Compound  Space group  System  Functional  Result
ZnNiAl$_4$O$_8$  R3m  -  r²SCAN+U  electron DOS mass m$_{de}$ 18 m_e; effective density of states at the conduction band edge at 300 K 1.9e+21 per cm³; gap to the next-higher conduction band in the same spin channel 0.04 eV; effective mass of a hole (m*$_h$) 2.2 m_e; effective hole mass for density of states calculations 3.4 m_e; hole effective density of states (Nv) at 300 K 1.6e+20 per cm³
MgCuAl2  Cmcm  -  r2SCAN meta-GGA  L* 84; CIE a* 2; colour coordinate b* -5; C*$_{ab}$ 6
ZrSiSe  P4/nmm  -  r2SCAN meta-GGA  Zr 4d projected DOS at the Fermi level (states/eV per Zr atom) 0.15; Si 3p projected DOS at the Fermi level (states/eV per Si atom) 0.046; Se 4p projected DOS at the Fermi level (states/eV per Se atom) 0.033
LaY5Ag4  P4/mmm  -  r2SCAN meta-GGA  bare plasma frequency ω$_{pl}$ 3.73 eV; √⟨v_F²⟩ 4.17 ×10⁵ m/s; resistivity–mean free path product (ρλ) 15.5 ×10⁻¹⁶ Ω m²; minimum unscreened plasma frequency 2.67 eV; maximum Drude plasma frequency 4.15 eV; product of bulk resistivity and mean free path (ρ$_{0λ}$) along the optimal axis 12.5 ×10⁻¹⁶ Ω m²
Rb$_3$SnBr$_6$  R$\bar{3}$  -  r²SCAN+rVV10 shifted to the HSE06 gap  calculated offset of the absorption onset above the band gap 0.21 eV; direct-transition absorption onset at α = 10 × 10⁴ cm⁻¹ 3.72 eV; direct-transition absorption coefficient α(589 nm) 0.00 per μm; maximum theoretical PV efficiency for a 0.5-micrometer-thick absorber (direct absorption only) 4.8 %
Tutton salt Tl$_2$Ni(SO$_4$)$_2$·6H$_2$O  -  -  r²SCAN+U  shear modulus 9.8 GPa; Young's modulus of elasticity 26.6 GPa; Poisson's ratio ν 0.35; density 3.82 g/cc; bulk modulus (K) 29.3 GPa; A^U 1.0
KNpGeO$_5$  C2/c  -  r²SCAN+U  magnetic moment 0.00 μB/atom
Ag$_3$GeO$_4$  P$\bar{4}$3n  -  HSE06 hybrid DFT  largest magnitude of the magnetisation integrated over one Ag-centred atomic sphere 0.16 μB; largest magnitude of the magnetisation integrated over one O-centred atomic sphere 0.14 μB
AgIr$_5$S$_8$  F$\bar{4}$3m  -  r2SCAN meta-GGA  ΔH$_f$ -0.37 eV per atom
Ba2LuCu3O7  Pmmm  -  r2SCAN meta-GGA  largest local spin moment inside an integration sphere 0.43 μB
KTl$_5$Br$_6$  C2/m  -  r²SCAN+rVV10  occupation n_3p per K atom 6.0; occupied K 3p band center relative to the valence band maximum -12.68 eV; occupation n_6s per Tl atom 1.9; occupied Tl 6s band center relative to the valence band maximum -3.76 eV; occupation n_6p per Tl atom 0.8; occupation n_4p per Br atom 5.4
Sc$_2$Pd$_9$Zn  P4/mmm  -  r2SCAN meta-GGA  magnitude of C$_Q$(Zn) 0.494 MHz; position of the highest-frequency peak in the zinc NQR spectrum 0.148 MHz
LaCeHgO$_2$  I4mm  -  r2SCAN meta-GGA  reflectance dip wavelength 490 nm; reflectance at the local minimum of the reflection spectrum 20 %
Sr$_3$GaSn$_2$  Pnma  -  r2SCAN meta-GGA  bare plasma frequency ω$_{pl}$ 1.81 eV; √⟨v_F²⟩ 2.84 ×10⁵ m/s; resistivity–mean free path product (ρλ) 46.7 ×10⁻¹⁶ Ω m²; minimum unscreened plasma frequency 0.73 eV; maximum Drude plasma frequency 2.93 eV; product of bulk resistivity and mean free path (ρ$_{0λ}$) along the optimal axis 19.3 ×10⁻¹⁶ Ω m²
Rb$_5$AuCl$_4$  I4/mmm  -  r²SCAN+rVV10  ab-plane effective electron mass 0.32 m_e
Na$_2$CrH$_5$  Pnma  -  r²SCAN shifted to the HSE06 gap  n(0) 1.82; electronic part of the relative permittivity (ε$_{el}$) 3.30; n at 589 nm 1.87; optical birefringence (λ → ∞) 0.036; birefringence (λ = 589 nm) 0.044; V-number 23
Ba2HfIrO6  R-3m  -  r2SCAN meta-GGA  bare plasma frequency ω$_{pl}$ 0.97 eV; √⟨v_F²⟩ 1.23 ×10⁵ m/s; resistivity–mean free path product (ρλ) 71.8 ×10⁻¹⁶ Ω m²; minimum unscreened plasma frequency 0.75 eV; maximum Drude plasma frequency 1.05 eV; product of bulk resistivity and mean free path (ρ$_{0λ}$) along the optimal axis 61.5 ×10⁻¹⁶ Ω m²
LiPaIr  P4/nmm  193Ir Mössbauer spectrum  r2SCAN meta-GGA  isomer shift at Ir nuclei with respect to a metallic Ir absorber 3.46 mm/s
Br₆Cs₂NaPu  Fm3̄m, no. 225  -  r²SCAN+rVV10  calculated electronic band gap 1.12 eV
Y$_3$Pd$_2$Sn$_3$  Cmcm  -  r2SCAN meta-GGA  ⟨q$_{Bader}$⟩(Y) 1.66 e; ⟨q$_{Bader}$⟩(Pd) -1.28 e; ⟨q$_{Bader}$⟩(Sn) -0.81 e
Ag$_3$NpI$_8$  R$\bar{3}$m  -  r²SCAN+rVV10  barycentre of the filled part of the I 5p band referenced to the Fermi energy -2.15 eV
ordered K$_{0.5}$Li$_{0.5}$FeCl$_4$  C2/m  -  r²SCAN+U+rVV10  V/N 26.5 A^3/atom
Au$_2$ZnAl  Cm  -  r2SCAN meta-GGA  ratio of absorption cross-section to particle volume for a small sphere suspended in water at wavelengths of 400 to 700 nm 13 μm²/μm³; ratio of absorption cross-section to particle volume for a small sphere suspended in water at wavelengths of 700 to 1350 nm 2.8 μm²/μm³
Bi3AlMo2O12  C2/c  -  HSE06 hybrid DFT  calculated minimum direct energy gap 3.83 eV; calculated SOC-corrected band gap 3.65 eV; calculated E$_g$^dir (with SOC) 3.69 eV
CsAcO$_2$  P6$_3$/mmc  -  r2SCAN meta-GGA  shortest Ac–O bond length 2.56 Å; shortest Cs–O bond length 3.18 Å
PdTeSe3  P-1  -  r²SCAN+rVV10  EFG V$_{zz}$ (Te) -95.3 ×10²¹ V/m²; η$_Q$(Te) 0.17
PbUSiO$_6$·H$_2$O  P2$_1$/c  -  r²SCAN shifted to the HSE06 gap  direct-transition absorption onset at α = 1 × 10⁴ cm⁻¹ 3.77 eV; calculated offset of the absorption onset above the band gap 0.19 eV; direct-transition absorption onset at α = 10 × 10⁴ cm⁻¹ 4.33 eV; direct-transition absorption coefficient α(589 nm) 0.00 per μm; maximum theoretical PV efficiency for a 0.5-micrometer-thick absorber (direct absorption only) 0.4 %
Sr$_4$Zn$_3$Si$_5$  P$\bar{6}$m2  -  r2SCAN meta-GGA  resistivity × MFP, worst axis 664 ×10⁻¹⁶ Ω m²
CuSbS  Pnma  -  r2SCAN meta-GGA  interband part of Im ε(ω) at a photon energy of 0.5 eV 3.9; interband part of Im ε(ω) at a photon energy of 0.75 eV 7.4; interband part of Im ε(ω) at a photon energy of 1 eV 6.1; interband part of Im ε(ω) at a photon energy of 1.25 eV 7.0; interband part of Im ε(ω) at a photon energy of 1.5 eV 6.4; interband part of Im ε(ω) at a photon energy of 2 eV 11
Sr$_2$ZnIn  P4/mmm  -  r2SCAN meta-GGA  Sr 4d projected DOS at the Fermi level (states/eV per Sr atom) 0.33; Zn 3d projected DOS at the Fermi level (states/eV per Zn atom) 0.003; In 5s projected DOS at the Fermi level (states/eV per In atom) 0.027; In 5p projected DOS at the Fermi level (states/eV per In atom) 0.55
MgCd$_2$P$_2$  P$\bar{3}$m1  -  r2SCAN meta-GGA  electron band mass 0.23 m_e
SrMgGe$_2$O$_6$  C2/c  -  r2SCAN meta-GGA  bulk modulus 106 GPa